When an In atom (bonded to 6 O; 3.68 Å from the defect) at interstitial H (charge -1; as a hydroxyl; nearest metals In at 2.4 Å, In at 2.5 Å, In at 2.9 Å, Ga at 2.9 Å and Ga at 3.3 Å) in amorphous indium gallium zinc oxide with an atomic ratio of In:Ga:Zn = 3:1:1 is calculated with r2SCAN meta-GGA (remark: such values missed their lab check, which had only other elements; a learned potential made the glass; metals trap two of the electrons, and in HSE06 such forms are almost never as stable as charge +1), the QCC C_Q for In-115 is -382 MHz and the electric field gradient asymmetry parameter is 0.81. When an In atom (bonded to 5 O; 3.14 Å from the defect) at interstitial H (charge -1; as a hydroxyl; nearest metals Ga at 2.4 Å, Zn at 2.6 Å, Ga at 2.6 Å, Ga at 2.6 Å and In at 2.9 Å) in amorphous In-Ga-Zn oxide (In:Ga:Zn = 2:1:1) is calculated with HSE06 on r²SCAN geometries (remark: such values missed their lab check, which had only other elements; a learned potential made the glass; the structure isn't a minimum in HSE06; metals trap two of the electrons, and in HSE06 such forms are almost never as stable as charge +1; includes a lasting rearrangement of the glass), the QCC C_Q for In-115 is -162 MHz.